r2SCAN on HSE06 geometries predicts that Tc_Ti in antiferrodistortive strontium titanate (charge +2, spin 1/2, about C1 symmetry, nucleus: Tc with 6 O at 1.82 to 1.98 Å, part of the defect and with the most spin) (remark: transition-metal guests' couplings missed their lab check; some of the distortion may be the host's own; the orbital term is left out, and may be large) has a ⁹⁹Tc dipolar hyperfine constant b (A∥ = a + 2b) of -118 MHz.

DD-PBE0 on HSE06 geometries gives Tc_Si in quartz (silica) in P3_221 (charge +1, spin 1, about C2 symmetry, nucleus: Tc with 4 O at 1.80 Å, part of the defect and with the most spin) (remark: transition-metal guests' couplings missed their lab check; the orbital term is left out, and may be large) a ⁹⁹Tc dipolar hyperfine constant b (A∥ = a + 2b) of -8.15 MHz.